| compound | system | functional | remark | result |
|---|---|---|---|---|
| methylated amorphous SiO2 (a model of SiOCH), with 2.8 Si-CH3 and 1.4 OH per nm² | reaction C4H7O2* + H* → nPrCOOH at a full inhibitor layer of butanoic acid (bound by nPrCOOH + OH* → C4H7O2* + H2O; 0.7 per nm²), 1.45 nm² cell | HSE06-D3(BJ)//r2SCAN+rVV10 | r2SCAN+rVV10 missed its lab check on layers' densities and losses; one patch of a glass that a learned potential made; the products lie above the transition state; the saddle may be that of another motion; the slab may have a lower form | barrier height 0.62 eV |
| Rh(111) surface, no adsorbates or surface termination groups | reaction Br* + H* → HBr (ligand's removal by adsorbed hydrogen; following HBr → Br* + H*), surface cell area 0.99 nm² | RPBE//r2SCAN+rVV10 | not checked against measurements; its electronic state is in doubt; r2SCAN+rVV10's magnetism here may be an artefact; the products lie above the transition state; the saddle covers only part of the step | forward activation energy 0.11 eV; overall activation energy, largest rise from any state to a later one, with desorption included 1.46 eV |
| Cl-terminated Ge(110) | reaction SiH4(g) + Cl* → H* + SiH3Cl(g) (exchange with a surface group; the two bonds swap partners) at a surface Ge atom, surface cell area 1.36 nm² | ωB97M-V//r2SCAN+rVV10 | not checked against measurements; includes the strain of a crowded layer | activation energy from the adsorbed state 2.01 eV; saddle-point energy relative to the separated reactants 1.81 eV; reverse barrier from the adsorbed products 2.74 eV; overall activation energy, largest rise from any state to a later one, with desorption included 2.01 eV |
| Si(111), with one F on each top Si atom | etch step (*Si)SiF3 + HF(g) → *SiH + SiF4(g) (HF breaking the last Si-Si back bond; once the site has reacted with 2 F2), 1.15 nm² cell | ωB97M-V//r2SCAN+rVV10 | r2SCAN+rVV10 missed its lab check on barriers; a lower path may exist; an adsorbed atom starts beneath the surface | activation energy from the adsorbed state 1.79 eV; transition-state energy vs. reactants at infinite separation 1.52 eV; reverse barrier from the adsorbed products 3.77 eV; overall energy barrier, desorption included (largest energy rise from any state to any later state) 1.79 eV |
| Cu(111) with 1.1 Br per nm² on its terrace | etch step *Cu + *Br → CuBr(g) (the Cu is an adatom, and takes Br from the terrace), 0.88 nm² cell | r2SCAN+rVV10 | not checked against measurements | barrier height 0.11 eV; reverse barrier from the adsorbed products 0.04 eV; overall energy barrier, desorption included (largest energy rise from any state to any later state) 2.92 eV |
| 4H-SiC(0001) with one OH bonded to every surface silicon atom | etch step (*C)3Si(OH) + HBr(g) → (*C)3SiBr + H2O(g) (HBr replacing OH), 0.98 nm² supercell | HSE06-D3(BJ)//r2SCAN+rVV10 | r2SCAN+rVV10 missed its lab check on barriers; a higher saddle may lie on the way; on the hexagonally stacked one of this polytype's two terraces; the saddle covers only a later part of the step; the saddle may be that of another motion | activation energy from the adsorbed state 2.54 eV; relative TS energy (separated reactants = 0) 2.21 eV; overall activation energy (maximum energy rise from any state to any later state, desorption included) 2.54 eV |
| H-capped In$_{0.5}$Ga$_{0.5}$P(001)-2×2 | reaction SiH4(g) + H* → SiH3* + H2(g) (exchange with a surface group; the molecule's H atom bonds to the surface group's H atom, and the rest of the molecule stays on the surface) at a surface P atom, one hydrogen bonded to each dimer, in-plane cell area 1.28 nm² | RPBE//r2SCAN+rVV10 | not checked against measurements; one random arrangement of the alloy | activation energy from the adsorbed state 1.67 eV; saddle-point energy relative to the separated reactants 1.82 eV; reverse barrier from the adsorbed products 1.40 eV; overall activation energy, largest rise from any state to a later one, with desorption included 1.82 eV |
| otherwise H-terminated GaN(0001) | reaction NH3(g) + CH3* → NH2* + CH4(g) (exchange with a surface group; the molecule's H atom bonds to the surface group's C atom, and the rest of the molecule stays on the surface) at a surface Sc atom next to Ga, θ(H) = 3/4, H adsorbed on a neighbouring Ga atom, in-plane cell area 1.05 nm² | RPBE//r2SCAN+rVV10 | not checked against measurements | activation energy from the adsorbed state 0.40 eV; saddle-point energy relative to the separated reactants -0.83 eV; reverse barrier from the adsorbed products 1.04 eV |
| amorphous Si$_2$N$_2$O surface model with NH$_2$, OH and NH groups at respective areal densities of 1.7, 3.4 and 3.4 nm⁻² | reaction O-H* + B2H6 → O-BH2* + BH3* + H2 (with further changes of bonds), 1.18 nm² surface unit cell | HSE06-D3(BJ)//r2SCAN+rVV10 | r2SCAN+rVV10 missed its lab check on barriers; a lower path may exist; its edge-sharing tetrahedra may be unusually reactive; one patch of a glass that a learned potential made; other bonds change too; the slab has a lower form | activation barrier from the adsorbed state 0.86 eV; E$_{TS}$ − E(separated reactants) 0.45 eV |
| otherwise H-covered Si(110) | reaction Cl* + H* → HCl(g) (recombinative desorption) at two bonded surface atoms (Si-Cl and Ge-H), 1.25 nm² cell | HSE06-D3(BJ)//r2SCAN+rVV10 with a CCSD(T) cluster correction | r2SCAN+rVV10 missed its lab check on barriers | forward activation energy 2.57 eV; reverse barrier from the adsorbed products 0.14 eV; overall activation energy, largest rise from any state to a later one, with desorption included 2.69 eV |
| otherwise clean Si$_{0.75}$Ge$_{0.25}$(001)-(2×1) strained to the Si lattice constant (−1.0%) | reaction Cl* + H* → HCl(g) (recombinative desorption) at the two atoms of one dimer (Ge-Cl and Ge-H), surface cell area 2.36 nm² | rev-vdW-DF2//r2SCAN+rVV10 | r2SCAN+rVV10 missed its lab check on barriers; one random arrangement of the alloy | forward activation energy 1.42 eV; reverse barrier from the adsorbed products 0.08 eV; overall activation energy, largest rise from any state to a later one, with desorption included 1.61 eV |
| bare Mo(110) | reaction Zr(NMe2)4 → Zr(NMe2)3* + NMe2* (Zr(NMe2)4 = tetrakis(dimethylamido)zirconium), 1.12 nm² cell | r2SCAN+rVV10 | this method missed its lab check on barriers; a higher saddle may lie on the way; crowded by its periodic images | activation barrier from the adsorbed state 0.45 eV |